Simulation summary

tetragonal ordered Cd<sub>0.25</sub>Hg<sub>0.75</sub>Te (P-4m2), neutral Te monovacancy (V<sub>Te</sub>) (next to 2 Cd and 2 Hg), 32-atom supercell, referenced to the pure elements; r²SCAN; defect formation enthalpy ΔH<sub>f</sub>: 2.24 eV
In4Al3Sb7 (Imm2), Hg substituting for In (site 2 of 2), 1 in 8; PET-OMAD-S (machine-learned potential); substitution energy E<sub>sub</sub>: 0.67 eV
hexagonal ScPt<sub>2</sub>Zn (P6<sub>3</sub>/mmc); PET-OMAD-S (machine-learned potential); minimum optical phonon frequency ω<sub>min</sub> at the Γ point (imaginary modes negative): 54.88 cm⁻¹
double perovskite Ca<sub>2</sub>NiWO<sub>6</sub>; r2SCAN+rVV10; net magnetic moment μ: 0.20 μB per atom
trigonal MgCd<sub>2</sub>Se<sub>3</sub> (10-10) (P-3m1), 13.7 Å slab; HSEsol; ionization potential: 6.28 eV
rhombohedral FeIr<sub>2</sub>Pd (R-3m); SevenNet-l3i5 (machine-learned potential); bulk elastic modulus: 258 GPa
hexagonal Ba<sub>5</sub>Ca (P-62m); PET-OMAD-S (machine-learned potential); bulk elastic modulus: 8 GPa
tetragonal V<sub>5</sub>Se<sub>4</sub> (I4/m), Lu on the vanadium site (Lu<sub>V</sub>) (12-fold site), substitution level 1/15; HSE; density of states within about 0.4 eV of the Fermi energy: 0.467 states/eV per atom